DFT results

| compound | symmetry | case | functional | result |
|---|---|---|---|---|
| Ti$_{3}$GeO$_{8}$ | No. 115 | Ti-site Nb (site 1 of 2), substituted fraction x = 1/12 | r2SCAN+D3(BJ)-ATM | substitutional energy 1.72 eV |
| Mg$_{3}$ZrCu$_{4}$ (10$\bar{1}$0) | No. 166 | slab thickness = 6.4 Å | HISS | DOS near E$_{F}$ (about ±0.2 eV) 0.383 states/eV per atom |
| MnGeCl$_{4}$ | No. 12 | - | r2SCAN+rVV10 | lattice parameter along the a axis 11.79 Å; lattice constant b 3.751 Å; c-axis length 6.615 Å; density 3.114 g cm⁻³; mean nearest-neighbor separation 2.559 Å; cell angle beta (conventional cell) 100.9 degrees |
| CsCl-type YbIr (110) | - | slab thickness = 6.9 Å | r²SCAN | mean nearest-neighbor separation 2.840 Å; film thickness t from the outermost nuclear positions 4.933 Å; shortest interatomic distance d$_{min}$ 2.767 Å |